Computed values

In4 N1 P2 Sb1 (space group Pmm2) | DFT-HSE06 | maximum zone-centre vibrational frequency of the computational cell: 497.5 cm⁻¹ | enthalpy of mixing ΔH_mix from the Pmm2 end members In4N3Sb and In4P3Sb: 34.74 meV per atom